1. SiHCl3 adsorbed on Si-terminated tetragonal WSi2(112) precovered with 14.5 F per nm², 1.24 nm² cell: rev-vdW-DF2 (remark: this method missed its lab check on clean surfaces; the surface itself rearranges; the layer rearranges into a lower form than its reference; the layer has a lower arrangement that the search missed; may include a further rebuilding of the surface) adsorption energy (negative if bound) -0.39 eV, change in adsorption energy from the clean surface (positive if weaker) 0.01 eV
2. NiCp(NO) adsorbed on Ni/Si-terminated NiSi(111) precovered with 7.8 Ni per nm², A = 1.16 nm²: rev-vdW-DF2 (remark: this method missed its lab check on clean surfaces) adsorption energy (negative if bound) -3.26 eV
3. Co(tmeda)Cl2 adsorbed on Co/Si-terminated CoSi(100) precovered with 10.2 H per nm², 1.56 nm² cell, tmeda: tetramethylethylenediamine: r2SCAN+rVV10//rev-vdW-DF2 (remark: the same calculation in rev-vdW-DF2 missed its lab check on clean surfaces; the slab's lower magnetic state isn't used) adsorption energy (negative if bound) -0.81 eV
4. O3 adsorbed on bare amorphous Al2O3, coverage 0.90 per nm², intact: ωB97M-V//r2SCAN+rVV10 (remark: not checked against measurements; one small patch, and a learned potential made the glass) adsorption energy (negative if bound) -0.79 eV
5. Al(N(CH3)2)3 adsorbed on Al-terminated Ni2Al3(10-11): RPBE//rev-vdW-DF2 (remark: the same calculation in rev-vdW-DF2 missed its lab check) adsorption energy (negative if bound) -1.57 eV, formation energy (against Al(s), CH4(g), NH3(g) and H2(g)) 4.88 eV
6. CHF₃ on fluorinated anatase-phase TiO₂(101) with terminal and bridging F densities of 5.2 and 5.2 nm⁻², undissociated, 0.86 molecules/nm²: HSE06-D3//r2SCAN+rVV10 (remark: not checked against measurements) adsorption energy (negative if bound) -0.20 eV
7. MoO₂Br₂(ads) on Si-terminated t-MoSi₂(112) (I precoverage = 5.6 nm⁻²), A = 1.24 nm²: RPBE//rev-vdW-DF2 (remark: the same calculation in rev-vdW-DF2 missed its lab check on clean surfaces; the surface itself rearranges; the layer rearranges into a higher form than its reference, and a lower one may exist; the search may have missed a lower arrangement of the layer) adsorption energy (negative if bound) 0.52 eV
8. Co(Me-amd)2 adsorbed on Si-terminated CoSi2(111) precovered with 2.0 Me-amd per nm², 1.49 nm² cell, Me-amd: N,N'-dimethylacetamidinate: RPBE//rev-vdW-DF2 (remark: the same calculation in rev-vdW-DF2 missed its lab check on clean surfaces; the layer rearranges into a higher form than its reference, and a lower one may exist) adsorption energy (negative if bound) 0.90 eV, change in adsorption energy from the clean surface (positive if weaker) 2.69 eV
9. NO adsorbed on single-layer WS₂ without a substrate, undissociated, 0.72 molecules/nm²: ωB97M-V//r2SCAN+rVV10 (remark: not checked against measurements) adsorption energy (negative if bound) -0.12 eV
10. Ta(CH₃)₃Cl₂* on TaSi₂(10-12) (Si-terminated) with 13.8 H per nm² pre-adsorbed, A = 1.53 nm²: optB88-vdW//rev-vdW-DF2 (remark: the same calculation in rev-vdW-DF2 missed its lab check on clean surfaces) adsorption energy (negative if bound) -0.74 eV
11. SiH₂Cl₂ on an otherwise clean Au(111) surface, undissociated, 0.86 molecules/nm²: r2SCAN+rVV10 (remark: this method missed its lab check; the real surface's reconstruction is left out) adsorption energy (negative if bound) -0.52 eV
12. Rh(CH2CHCH2)(CO)2 adsorbed on Si-terminated MnP-type RhSi(011) (axes b < a < c) precovered with 20.2 Rh per nm², 1.58 nm² cell: RPBE//rev-vdW-DF2 (remark: the same calculation in rev-vdW-DF2 missed its lab check on clean surfaces; an adsorbed state may be short-lived; it may split as it lands) adsorption energy (negative if bound) -2.48 eV, change in adsorption energy from the clean surface (positive if weaker) -1.45 eV